First-principles data

- amorphous In-Zn oxide (In:Zn = 1:2), H atom (neighbours Zn at 1.61 Å (which has 3 O), Zn at 1.87 Å (4 O); nearest O at 2.53 and 2.53 Å) at an O vacancy with one H 2.4 Å away (charge -1; as H on metal; the missing O was bonded to 2 In and 2 Zn; the metals nearest to the vacant site are In at 1.8 Å, Zn at 2.2 Å, In at 2.4 Å, Zn at 2.4 Å and Zn at 3.5 Å): r²SCAN (remark: such values missed their lab check, which had only other elements; a learned potential made the glass; it may ionize in a larger cell; metals trap two of the electrons, and in HSE06 such forms are almost never as stable as charge +1) ²H quadrupolar coupling constant (C_Q) 0.061 MHz, EFG asymmetry parameter η 0.25
- (0001)-oriented α-Al2O3 with a hydroxylated surface (15.3 bridging OH sites/nm²), band of the O-H stretch of hydrogen-bonded OH bonded to two Al (the lower in wavenumber of 2 such; one mode per cell) at the reacting site before the step O-SiMe3* + AlMe3 → O-AlMe2* + SiMe4 (earlier: SiMe3(NMe2) binds at O-H and loses NMe2 as HNMe2), 1.4 nm² cell: GGA-PBEsol (remark: not checked against measurements) infrared intensity per cell for polarization perpendicular to the surface 0.0 km/mol
- β-gallium sesquioxide, substitutional selenium on the oxygen site (Se(O)), charge +1, spin 1/2, on the O site with 3 Ga at a mean 1.91 Å, about C1 symmetry, nucleus: Ga with 3 O at 1.81 to 1.83 Å and 1 Se at 2.32 Å, 2.32 Å from the atom with the most spin: PBEsol on HSE06 geometries (remark: this charge is never the stable one; the isotropic part lacks core polarization) ⁶⁹Ga isotropic hyperfine coupling -32.8 MHz, b(⁶⁹Ga) (axial hf term, A∥ = a + 2b) -0.97 MHz
- surface decomposition of HCN* to CN* + H* on the Al termination of Ni2Al3(10-11): rev-vdW-DF2 (remark: this method missed its lab check) forward activation barrier from the adsorbed reactant 1.40 eV, energy of the activated complex relative to the reactant in the gas phase -1.07 eV
- ZrSi2 (zirconium disilicide) in Cmcm, orthorhombic, vacancy-mediated migration of iridium, on Si's site, paired with a vacancy of Si, axes c < a < b, rich limits set by the pure elements or spontaneous vacancies, ignoring other compounds: optB86b-vdW on r2SCAN geometries (remark: the same calculation in r2SCAN missed its lab check; diffusion in real samples may be far faster) diffusion activation energy at the equilibrium vacancy concentration under Zr-rich conditions 1.74 eV, diffusion activation energy at the equilibrium vacancy concentration under Si-rich conditions 2.75 eV
- hydroxylated α-cristobalite SiO2(101) (single silanols, 4.9 OH/nm²), gain peak (mostly the O-H stretch of weakly hydrogen-bonded OH bonded to Si) in the infrared difference spectrum (after less before, reacting groups only, field normal to the surface, 20 cm-1 line width) of the step O-SiMe3* + ZnEt2 → O-ZnEt* + SiMe3Et (earlier: SiMe3(NMe2) binds at O-H and loses NMe2 as HNMe2), 1.6 nm² cell: r2SCAN+rVV10 (remark: not checked against measurements; the product may have lower forms) IR intensity gain per cell, expressed as a single line of equal peak height 86 km/mol
- 4H-carborundum, defect pair of a carbon interstitial and substitutional vanadium on the silicon site, 4H polytype, charge 0, spin 1/2, on the quasi-cubic site of Si, about Cs symmetry, nucleus: C with 1 C at 1.34 Å, 1 Si at 1.75 Å and 1 V at 1.87 Å, part of the defect, 1.87 Å from the atom with the most spin: DD-PBE0 on HSE06 geometries carbon-13 contact hyperfine coupling 1.05 MHz, axial component b of the carbon-13 hyperfine tensor (A∥ = a + 2b) 12.3 MHz, Voronoi atomic spin population ρ 0.133 electrons
- SiH3SiHSiH3 adsorbed on Ni/Si-terminated NiSi(111) precovered with 1.9 (EtCp) per nm², 1.54 nm² cell: optB88-vdW//rev-vdW-DF2 (remark: the same calculation in rev-vdW-DF2 missed its lab check on clean surfaces) reaction energy of formation from gaseous SiH4 and gaseous H2 -1.31 eV